Calculated properties

## Al6Ga10PSe13S2 in Pm, close dopant pair
rVV10 results
calculated energy gap between occupied and unoccupied states: 0.000 eV